First-principles data

Li4FeNbTe2O12 [P1]
functional: hybrid DFT (HSE06)
calculated band gap: 3.40 eV

La3NiAl3Si2 [#189]
functional: DFT (r2SCAN)
volume: 21.8 Å³ per atom

Rb2HgCdCl6 [I4/m]
functional: r2SCAN+rVV10
energy above hull: 24 meV/atom
cohesive energy: 2.79 eV/atom
density: 4.17 g/cm³
formation energy with spin-orbit coupling: -1.623 eV/atom

CaLa3Co2O8 [#8]
functional: r2SCAN+U
mean Bader basin volume (Ca): 12.2 Å³
mean Bader basin volume (La): 17.9 Å³
mean Bader basin volume (Co): 7.8 Å³
mean Bader basin volume (O): 12.9 Å³

SrCeI4 [C2/c]
functional: r2SCAN+U
nearest neighbours (Ce–I): 3.34 Å
nearest neighbours (Sr–I): 3.36 Å

Tl3TbBi2S6 [#12]
functional: r2SCAN+rVV10 shifted to the HSE06 gap
refractive index at 589 nm (along b): 3.77
refractive index at 589 nm (at 52° from c): 3.78
refractive index at 589 nm (at 35° from a): 3.81

BaZnP2 [#139]
functional: DFT (r2SCAN)
absorption of a small sphere in water (400 to 700 nm): 12 μm²/μm³
absorption of a small sphere in water (700 to 1350 nm): 14 μm²/μm³

CaLa3N [Pm-3m]
functional: r2SCAN+rVV10
electrons outside the atoms per formula unit: 0.02

GeRuS [#31]
functional: DFT (r2SCAN)
distance to the next valence band: 0.00 eV

Na2LiVCl6 [#146]
functional: r2SCAN+U shifted to the HSE06 gap
onset of direct absorption at 1 per μm: 3.11 eV
calculated onset above band gap: 0.14 eV
onset of direct absorption at 10 per μm: 4.26 eV
direct absorption at 589 nm: 0.00 per μm
efficiency of an ideal solar cell 0.5 μm thick by direct absorption: 1.5 %

CoIn2Se4 [#82]
functional: r2SCAN+rVV10
largest spin moment within a sphere: 2.35 μB

Pd6CuGa5 [#10]
functional: DFT (r2SCAN)
nearest neighbours (Pd–Ga): 2.60 Å
nearest neighbours (Pd–Cu): 2.68 Å

YCuAuIn [#216]
functional: DFT (r2SCAN)
shear modulus: 28.1 GPa
Young's modulus: 76.9 GPa
Poisson ratio: 0.37
density: 9.84 g/cm³
hydrostatic bulk modulus: 98.9 GPa
universal anisotropy index: 0.49

CsNp3O9 [#191]
functional: DFT (r2SCAN)
mean electron mass: 2.80 electron masses

Li2AgLaBr6 [#146]
functional: hybrid DFT (HSE06)
calculated least direct gap: 4.74 eV
calculated band gap with spin-orbit coupling: 4.49 eV
calculated least direct gap with spin-orbit coupling: 4.71 eV

Fe3Ni6Cu [P21/m]
functional: DFT (r2SCAN)
magnetisation: 1.40 T
spin polarisation at Fermi level: -53 %

NaMgUBr6 [#163]
functional: hybrid DFT (HSE06)
sizes of the largest moments within atomic spheres (U): 2.79 μB

NpP2O6F2 [C2/m]
functional: r2SCAN+rVV10
mean electron mass: 6.50 electron masses

ordered NbVGe0.5Si0.5 [#99]
functional: DFT (r2SCAN)
net moment: 0.00 μB per atom

TiNb8 [I4/mmm]
functional: DFT (r2SCAN)
bulk modulus: 167 GPa

K2LiBe2F7 [#113]
functional: DFT (r2SCAN)
distance to the next valence band: 0.00 eV

MgNbAu2 [#123]
functional: DFT (r2SCAN)
plasma frequency: 6.72 eV
rms Fermi velocity: 6.66 ×10⁵ m/s
resistivity times mean free path: 7.99 ×10⁻¹⁶ Ω m²
lowest plasma frequency: 5.08 eV
highest plasma frequency: 7.40 eV
resistivity times mean free path along best axis: 6.79 ×10⁻¹⁶ Ω m²

LaGaBr4 [#12]
functional: r2SCAN+rVV10 shifted to the HSE06 gap
onset of direct absorption at 1 per μm: 3.54 eV
calculated onset above band gap: 0.35 eV
onset of direct absorption at 10 per μm: 4.23 eV
direct absorption at 589 nm: 0.00 per μm
efficiency of an ideal solar cell 0.5 μm thick by direct absorption: 1.2 %

Y12Co6Al [#204]
functional: DFT (r2SCAN)
magnetisation: 0.029 T
spin polarisation at Fermi level: -39 %